DFT results

At the r²SCAN on HSE06 geometries level, the N-Sc pair (N_O–Sc_Zr) in monoclinic zirconia [P2₁/c, #14] (charge -1, spin 1/2, on the O site with 4 Zr at a mean 2.21 Å, about C1 symmetry, nucleus: O with 4 Zr at 2.14 to 2.32 Å, 2.63 Å from the atom with the most spin) (remark: this charge is never the stable one) shows a quadrupole coupling eQVzz/h of ¹⁷O of -0.74 MHz and a net spin on the atom (in its Voronoi cell) of 0.027 electrons.